Formula	Symmetry	Case	Theory	Result
Rb3Ca2F7	I4/mmm, #139	-	r2SCAN+U, scaled to measurement	r2SCAN+U-derived photon energy of Mn(II) emission 2.10 eV
ZnBe2S3	Cc, #9	-	r2SCAN+U, scaled to measurement	r2SCAN+U-derived photon energy of Mn(II) emission 2.10 eV
Ta2MoIr	Fm-3m, #225	(110) surface	r2SCAN	r²SCAN adsorption energy of H2O -0.98 eV; r²SCAN adsorption energy of NH3 -1.35 eV; r2SCAN adsorption energy difference (H2O minus NH3) 0.365 eV
Sr2CdAs2	Cmc2_1, #36	-	HSE06	computed minimum vertical gap between the valence and conduction bands 1.20 eV; computed fundamental gap including spin–orbit effects 1.14 eV